DFT results

When PdTi austenite is calculated with DFT (PBEsol) (remark: doubtful: the cell is unstable against strain in DFT), the elastic constant C11 is 148.1 GPa, the elastic constant C12 is 182.3 GPa and the elastic constant C44 is 51.68 GPa. When HfTa3Se8 (I-42m) is calculated with SCAN (remark: doubtful: it includes the strain energy of another functional's geometry), the energy of formation is -0.45 eV/atom. When Sc3BSn (Pm-3m) (-1% uniaxial strain along [111]) is calculated with HSE06 hybrid DFT, the calculated band gap is 0.00 eV. We ran r2SCANh on cuprite red copper oxide ((111) plane strained biaxially by +1.2%) and found that its calculated band gap is 1.53 eV. Measurements on unstrained Cu2O (Pn-3m) find a band gap of 2.2 eV (direct). When dipotassium telluride (#225) ((110) biaxial strain, ε_∥ = +1%, ε_⊥ = 0) is calculated with DFT-LDA, the energy relative to the unstrained cell is 1.018 meV/atom and the mean in-plane stress, positive in tension is 0.382 GPa. We ran r2SCAN meta-GGA on Y2GaN3 (#156) and found that its hole mass (harmonic mean over directions) is 2.358 m_e. When Au4N3Cl3 (#5) is calculated with DFT (PBE), the volume is 19.6 Å³/atom. We ran MACE-MPA-0 (machine-learned potential) on Al4GeO8 (#12) and found that its bulk modulus is 169 GPa. We ran r2SCAN meta-GGA on TiPdSi2 (P21/m) and found that its density of states within about 0.2 eV of the Fermi level is 0.286 states/eV per atom. When orthorhombic lanthanum lutetium oxide is calculated with r2SCAN meta-GGA, the hole mass (harmonic mean over directions) is 1.175 m_e. When GeSi2O6 (#5) ((001) plane strained biaxially by -3%) is calculated with HSE06@PBE, the calculated band gap is 6.76 eV. When Nb5Ge3 (I4/mcm) is calculated with SCAN, the density of states within about 0.4 eV of the Fermi level is 0.400 states/eV per atom. We ran DFT (PBEsol) on Ni3PtSi4 (#146) ((0001) plane strained biaxially by -4.5%) and found that its density of states within about 0.2 eV of the Fermi level is 0.439 states/eV per atom, its energy relative to the unstrained cell is 29.62 meV/atom and its mean in-plane stress, positive in tension is -9.022 GPa. We ran MEAM (force field) on NiFeMn (#44) ((001) plane strained biaxially by -2.4%) and found that its volume is 11.5 Å³/atom. We ran DFT (PBEsol) on VNbO4 (#65) (remark: not the ground state; doubtful) and found that its density of states within about 0.4 eV of the Fermi level is 0.667 states/eV per atom. When HfGe (F-43m) is calculated with DFT (PBE) (remark: without LO-TO splitting), the top optical phonon is 197 cm-1.